## Zn6Te5S (I222)
DFT (LDA) results
theoretical bandgap: 0.37 eV

## TaRhCoZn (F-43m, #216), +3.6% biaxial (110) strain at constant perpendicular cell length
DFT-PBEsol results
theoretical bandgap: 0.00 eV